First-principles data

Compound & Space group & Functional & Remark & Ti$_4$Ge$_2$SnPb–Ti$_4$Ge$_2$AlPb mixing energy (P2/m endmembers as reference) [meV atom⁻¹] \\
\hline
Ti$_8$Ge$_4$AlSnPb$_2$ & No. 12 & LDA+SOC & doubtful: it includes the strain energy of another functional's geometry & -1.081 \\